Calculations on Cd2SeTe (C2/m) with rev-vdW-DF2 yield a mean distance from the Cd site to its 5 nearest neighbours of 2.907 Å.